Calculated properties

Within scalar-relativistic MP2, the Ga–I pair (neutral atoms, isolated) (lowest state found, referenced to the free atoms) (remark: not checked against measurements) is found to have an interaction energy (0.7 Å apart) of 787.1 eV, an interaction energy (0.8 Å apart) of 478.2 eV, an interaction energy (0.9 Å apart) of 290.8 eV, an interaction energy (1 Å apart) of 179.7 eV, an interaction energy (1.1 Å apart) of 113.8 eV and an interaction energy (1.2 Å apart) of 73.66 eV.